1. rutile tin(IV) oxide, substitutional Ga on the Sn site (Ga_Sn), defect charge of -1: r2SCAN meta-GGA off-center displacement of Ga 0.00 Å
2. gas-phase reaction Zr(SiMe3)(NMe2)3 → Zr(NMe2)3 + SiMe3: a collision-limit estimate on PBE0-D3(BJ) (remark: not checked against measurements) log10 of the upper limit to the high-pressure-limit rate constant (s⁻¹) at 200 °C -8.5, log10 of the upper limit to the high-pressure-limit rate constant (s⁻¹) at 300 °C -3.6, log10 of the upper limit to the high-pressure-limit rate constant (s⁻¹) at 400 °C -0.1
3. *SiI3OCH(CH2N(CH3)2)(CH3) dissociation to *dmap + *SiI3 on the Si termination of NiSi2(111), dmap: 1-dimethylamino-2-propoxide: harmonic transition-state theory on rev-vdW-DF2 (remark: this method missed its lab check on barriers; only an estimate, as no saddle converged) log10 of the forward rate constant in s⁻¹ at 200 °C 12.4, log10 of the forward rate constant in s⁻¹ at 300 °C 12.5, log10 of the forward rate constant in s⁻¹ at 400 °C 12.6, log10(k_rev/s⁻¹) at 300 °C, per site at unit coverages 3.0, log10 of the reactive sticking probability at 300 °C 0.0
4. gaseous BiO, name: bismuth monoxide: ωB97M-V//ωB97X-D3(BJ) spin multiplicity of the ground state 2
5. tetragonal LaCuSb2 (P4/nmm), cell and coordinates from the r²SCAN meta-GGA: r2SCAN with spin–orbit coupling + Boltzmann transport with a constant relaxation time (remark: the same calculation in r2SCAN missed its lab check on Hall coefficients for a constant mean free path; without dispersion, so weakly bound layers or chains may lie too far apart; the mean Hall coefficient's sign depends on the scattering that is assumed; so anisotropic that a polycrystal's value can lie far from the mean) normal Hall coefficient at 295 K (low field along a, negative for n-type conduction) -7.80 ×10⁻¹⁰ m³/C, 295 K low-field ordinary Hall coefficient (B along c, electrons negative, holes positive) 0.905 ×10⁻¹⁰ m³/C, ordinary Hall coefficient R_0 in the weak-field limit at 295 K, averaged over directions (negative for electron-like carriers) -4.90 ×10⁻¹⁰ m³/C
6. N_O defect in a-In-Ga-Zn-O with a cation ratio of In:Ga:Zn = 1:3:2, O site with d(O–Ga) = 1.82 Å and d(O–Zn) = 1.99, 2.00, 2.02 Å in the defect-free cell: HSE06 hybrid DFT (remark: a learned potential made the glass; not checked against measurements, and a related check on crystals missed; one site in one model) transition level ε(+/-) measured from the VBM 1.54 eV
7. 8-formula-unit CaTiO3 perovskite supercell with 1 Mg substituted for Ti and 2 La for Ca, lowest-energy config. found, stress = 0, SG P1, pseudocubic a ≤ b ≤ c: DFT-LDA (remark: not checked against measurements; the perovskite cell's tilts and polarity may come from its cation order) mean bridging-anion bond angle between neighbouring octahedra 154.1 °, max(abs(α − 90°), abs(β − 90°), abs(γ − 90°)) 0.9 °
8. O at the coincidence interface of Mo(110) with Ti-terminated TiN(111), one solute atom per 0.98 nm², matched at 14:13 surface cells, rotated by 0.8°, TiN strained by 0.2% and -2.7%: DFT (PBEsol) (remark: not checked against measurements; an idealized interface, with no sites tried inside the TiN) segregation energy at the most stable site, relative to an interstitial site in bulk Mo (negative = favorable segregation) -3.18 eV